ordered TaRu<sub>2</sub>Sn<sub>0.5</sub>Ge<sub>0.5</sub> (No. 141) was studied in r2SCAN meta-GGA, where its shear modulus equals 98 GPa and its Young's modulus equals 260 GPa.
Within r²SCAN+rVV10, the (112) surface plane of ordered Na<sub>0.75</sub>Li<sub>0.25</sub>BaTeF (No. 111) is found to have a surface energy of 0.47 J/m2.
The (11-20) surface plane of HfZnN<sub>2</sub> (No. 156) (atoms: as cut, against: water) was studied in band alignment in G0W0 (on r²SCAN's bands), where its margin for making hydrogen at pH 7 by G0W0 equals 1.95 eV, its margin for making oxygen at pH 7 by G0W0 equals 0.21 eV and its limiting margin for splitting neutral water by G0W0 equals 0.21 eV.
Ga<sub>13</sub>Ni<sub>8</sub>Co<sub>16</sub>Fe<sub>10</sub>Nb (No. 25) was studied in r2SCAN meta-GGA, where its bulk modulus equals 182 GPa.
ordered Cd<sub>0.2</sub>Zn<sub>0.8</sub>Te<sub>0.8</sub>S<sub>0.2</sub> (No. 44) was studied in HSE06 hybrid DFT, where its computed least direct gap equals 2.02 eV and its computed band gap with spin-orbit coupling equals 1.79 eV.
Al<sub>17</sub>ZnPt<sub>9</sub> (No. 119) was studied in r2SCAN meta-GGA, where its bulk modulus equals 140 GPa.
Within r2SCAN meta-GGA, Au<sub>2</sub>CuLa<sub>4</sub>As<sub>8</sub> (No. 3) is found to have a computed band gap of 0.00 eV.
OsMoB<sub>4</sub> (No. 187) was studied in r2SCAN meta-GGA, where its shear modulus equals 243 GPa and its Young's modulus equals 582 GPa.
Within HSE06 hybrid DFT, Ac2S3 (Pnma) is found to have a formation energy of -2.44 eV/atom.
Within r2SCAN meta-GGA, Co<sub>7</sub>Er<sub>3</sub>CaSi<sub>7</sub> (No. 129) is found to have a formation energy of -0.73 eV/atom.
The (21-1) surface of RbAgZrTeS2 (P21/m) was studied in r2SCAN meta-GGA, where its surface energy equals 0.24 J/m2.
Within a learned potential, on slabs that it relaxed and DFT didn't, Nb<sub>3</sub>La<sub>3</sub>O<sub>11</sub> (No. 48) is found to have a mean surface energy of the equilibrium shape, from slabs that a learned potential relaxed and DFT didn't of 1.27 J/m², a share of the equilibrium shape on its main form of face, from slabs that a learned potential relaxed and DFT didn't of 26 %, a flatness of the equilibrium shape, from slabs that a learned potential relaxed and DFT didn't of 1.06, an elongation of the equilibrium shape, from slabs that a learned potential relaxed and DFT didn't of 1.01 and a sphericity of the equilibrium shape, from slabs that a learned potential relaxed and DFT didn't of 0.96.
The (201) surface plane of MnGe (manganese monogermanide) (No. 198) was studied in r2SCAN meta-GGA, where its surface energy equals 1.00 J/m2.
Sn<sub>12</sub>Ge<sub>11</sub>TeO<sub>48</sub> (No. 1) was studied in B3LYP, where its volume equals 11.1 Å³/atom.
La6Sn2C (Fm-3m) was studied in r2SCAN meta-GGA, where its largest atomic moment equals 0.09 μB, its magnetisation equals 0.00 T and its size of the spin polarisation at Fermi level equals 0.00 %.
Within r²SCAN+rVV10, ordered Hg<sub>0.25</sub>Cd<sub>0.75</sub>Te (No. 121) is found to have a volume of 34.6 Å³/atom.
Ni<sub>6</sub>O<sub>5</sub> (No. 123) was studied in r2SCAN meta-GGA, where its formation energy equals -1.01 eV/atom.
Cu<sub>3</sub>Se<sub>2</sub> (No. 74) was studied in r2SCAN meta-GGA, where its bulk modulus equals 80 GPa.
Within r²SCAN+U+rVV10, TiGeO<sub>3</sub> (No. 148) is found to have a bulk modulus of 49 GPa.
Ho14Si4As13 (P-3m1) (compare: mixture) was studied in RPBE against the same mixture relaxed again, where its energy in RPBE above the mixture of its competing phases equals 35 meV per atom.
Within r²SCAN+U, Al<sub>3</sub>CuO<sub>6</sub> (No. 8) is found to have a formation energy of -2.62 eV/atom.
Zn5BeCl4 (I-4) was studied in r2SCAN meta-GGA, where its computed band gap equals 0.00 eV.
Within r²SCAN+rVV10, SnAg<sub>6</sub>Ba<sub>12</sub> (No. 204) is found to have an elongation of the equilibrium shape of 1, a flatness of the equilibrium shape of 1, a mean surface energy of the equilibrium shape of 0.53 J/m² and a sphericity of the equilibrium shape of 0.98.
V<sub>5</sub>TiC<sub>3</sub> (No. 12) was studied in r²SCAN+rVV10, where its magnetic moment equals 0.00 μB/atom.
Within r2SCAN meta-GGA, the (0001) surface plane of Pt<sub>6</sub>Co<sub>2</sub>Fe (No. 162) is found to have a surface energy of 0.99 J/m2.
Within r2SCAN meta-GGA, the (0001) surface plane of Sc<sub>4</sub>Sb<sub>2</sub>N<sub>3</sub> (No. 164) is found to have a work function of 4.95 eV.
Within HSE06 hybrid DFT, In<sub>6</sub>Tl<sub>5</sub>KSe<sub>12</sub> (No. 125) is found to have a computed band gap of 1.30 eV.
Within r²SCAN+U, Mo<sub>7</sub>Mg<sub>3</sub>O<sub>24</sub> (No. 167) is found to have a shear modulus of 22 GPa and a Young's modulus of 55 GPa.
Within r²SCAN+U, Ni<sub>2</sub>KO<sub>4</sub> (No. 11) is found to have a computed least direct gap of 0.69 eV.
Within r²SCAN+rVV10, the (11-24) surface plane of AlMgB<sub>4</sub> (No. 191) is found to have a work function of 4.08 eV.
Au<sub>4</sub>Ag<sub>2</sub>Pt<sub>3</sub> (No. 8) was studied in r2SCAN meta-GGA, where its volume equals 16.7 Å³/atom.
NbMo2O8F (P21/m) was studied in r²SCAN+rVV10, where its volume equals 12.4 Å³/atom.